Calculated properties

Task: estimate the GGA-PBEsol result for YLiO₂ (yttrium lithium oxide) (space group #194).
Answer: relative permittivity εr (electronic contribution, averaged over directions) 3.474, mean long-wavelength refractive index 1.864 and Δn (ne − no) -0.236

Q: What does DD-PBE0 give for zinc-blende CdS (-0.5% (110) biaxial strain)?
A: The calculated minimum direct band gap is 2.103 eV.
In the lab, unstrained CdS (sphalerite, F-43m) shows a band gap of 2.42 eV (298 K).